DFT results

r²SCAN+SOC run on Sc6RuTe2 (space group P31m), Se substituting for Te, 1 in 6 (remark: doubtful: it includes the strain energy of another functional's geometry) finished: substitution energy E_sub = -0.51 eV
MGGAC run on Hf4SSe4Te3 (space group P1), Ta_Hf center (next to 2 Se and 4 Te), substitution level 1/8 finished: density of electronic states g(E) within roughly 0.4 eV on either side of the Fermi level = 0.267 states/eV per atom
HSEsol run on Hf-Zr-Ti compound Hf6ZrTi2 (space group P6/mmm), (11-20)-oriented surface, 9.7 Å thick layer finished: computed bandgap energy = 0.00 eV
LAK run on MgYPd5AsP (space group P4mm) finished: cell volume per atom = 17.2 A^3/atom